First-principles data

## hexagonal Nb1 Se4 W1 (P6̄m2, #187), bismuth substituting for selenium (next to 3 Nb), 25% Bi
r2SCAN+D3(BJ) results
density of states within about 0.4 eV of the Fermi energy: 0.215 states/eV per atom

## orthorhombic Al2 B1 In1 Sb4 (Pmm2, #25)
TPSS results
density of states within about 0.4 eV of the Fermi energy: 0.053 states/eV per atom

## trigonal Al1 Ga3 N3 P1 (P3m1, #156), carbon substituting for nitrogen (next to 1 Al and 3 Ga), 1 in 12
DFT-PBE results
remark: doubtful
density of states within about 0.4 eV of the Fermi energy: 0.046 states/eV per atom

## trigonal Ge1 Si1 Sn1 (P3m1, #156), neutral tin vacancy (next to 4 Ge), 24-atom cell
DFT-PBEsol results
density of states within about 0.4 eV of the Fermi energy: 0.333 states/eV per atom

## orthorhombic Al1 B4 Ta1 (Pmmm, #47), neutral boron vacancy (site 2 of 2), 24-atom cell
DFT-PBE results
density of states within about 0.4 eV of the Fermi energy: 0.181 states/eV per atom

## monoclinic Nb1 S8 W3 (Pm, #6)
r2SCAN+D3(BJ) results
density of states within about 0.4 eV of the Fermi energy: 0.372 states/eV per atom

## monoclinic B2 Fe1 Ni1 (C2/m, #12)
DFT-PBEsol results
density of states within about 0.4 eV of the Fermi energy: 0.509 states/eV per atom
spin polarization ratio near the Fermi energy: -10.72 %
highest spin magnetic moment among all atomic sites: 0.520 Bohr magnetons

## monoclinic As1 Ga5 N2 P2 (Cm, #8), silicon substituting for nitrogen (site 1 of 2), 1 in 6
DFT-r2SCAN results
density of states within about 0.4 eV of the Fermi energy: 0.109 states/eV per atom

## monoclinic Ca2 Cu3 O6 Sr1 (P2/m, #10), chlorine substituting for oxygen (site 1 of 2), 1 in 12
PBE+D3 results
density of states within about 0.4 eV of the Fermi energy: 0.168 states/eV per atom

## trigonal Al10 Ta1 W1 (P312, #149), neutral antisite tantalum on the aluminum sublattice (site 2 of 5), 36-atom cell
MS2 results
density of states within about 0.4 eV of the Fermi energy: 0.240 states/eV per atom

## tetragonal Cu1 Mg1 (P4mm, #99), neutral copper vacancy (13-fold site), 24-atom cell
DFT-PBEsol results
density of states within about 0.4 eV of the Fermi energy: 0.338 states/eV per atom

## tetragonal ordered Zr₀.₅Ti₀.₅N (P4/mmm, #123), hafnium substituting for zirconium, 12.5% Hf
DFT-PBEsol results
density of states within about 0.4 eV of the Fermi energy: 0.398 states/eV per atom

## trigonal Co1 Si1 Ti1 (P31m, #157), neutral antisite cobalt on the titanium sublattice, 27-atom cell
DFT-PBEsol results
density of states within about 0.4 eV of the Fermi energy: 0.757 states/eV per atom

## L12 AlCo₃
DFT-PBEsol results
density of states within about 0.4 eV of the Fermi energy: 1.478 states/eV per atom
spin polarization ratio near the Fermi energy: -66.58 %
modulus of rigidity (Hill average): 52.50 GPa
Hill-averaged Young's modulus: 145.4 GPa
highest spin magnetic moment among all atomic sites: 1.308 Bohr magnetons
alloy formation energy referenced to the Fm3̄m phases of aluminum and cobalt: -188.3 meV/atom

## Al2InGaN3As (Amm2)
DFT (LDA) results
remark: doubtful: the k-mesh, or the interpolation on it, may be too coarse
density of states within about 0.4 eV of the Fermi energy: 0.086 states/eV per atom

## monoclinic ordered PdSi₀.₇₅Ge₀.₂₅ (Pm, #6)
DFT-PBEsol results
density of states within about 0.4 eV of the Fermi energy: 0.267 states/eV per atom
alloy formation enthalpy from the Pnma parent compounds PdSi and PdGe: 4.699 meV/atom

## orthorhombic Al2 Ba3 Si2 (Immm, #71)
DFT-PBE results
density of states within about 0.4 eV of the Fermi energy: 0.516 states/eV per atom

## rhombohedral La2 N1 P1 (R3̄m, #166), under +1% of biaxial strain in the (0001) plane ({111} on the underlying cubic axes)
DFT-r2SCAN results
remark: doubtful
density of states within about 0.4 eV of the Fermi energy: 0.090 states/eV per atom

## Pt (Fm-3m)
AM05 results
remark: doubtful
density of states within about 0.4 eV of the Fermi energy: 1.556 states/eV per atom

## fluorite-type CoSi₂ (Fm3̄m, #225)
DFT-r2SCAN results
density of states within about 0.4 eV of the Fermi energy: 0.340 states/eV per atom

## C15 SrIr₂, copper substituting for iridium, 1 in 16
DFT-PBE results
density of states within about 0.4 eV of the Fermi energy: 0.874 states/eV per atom

## NbWS4 (P-6m2), Cl substituting for S (next to 3 W), 1 in 16
GFN1-xTB (tight binding) results
density of states within about 0.4 eV of the Fermi energy: 0.481 states/eV per atom

## AlGa3As4 (Pm-3m)
SCAN results
remark: doubtful
density of states within about 0.4 eV of the Fermi energy: 0.453 states/eV per atom

## monoclinic C1 Hf3 N2 (P2/m, #10), oxygen substituting for nitrogen (site 1 of 3), 25% O
DFT-r2SCAN results
density of states within about 0.4 eV of the Fermi energy: 0.267 states/eV per atom